- W substituting for Al at the Σ3 (111)[1-10] symmetric tilt grain boundary in CsCl-type RuAl, solute coverage 6.49 atoms/nm²: r2SCAN (remark: the solute's site lies off the boundary plane) closest W-Ru approach 2.55 Å, closest W-Al approach 3.05 Å, net Bader charge of the W solute atom 0.82 e, increase in normal expansion over the pure, solute-free grain boundary 0.16 Å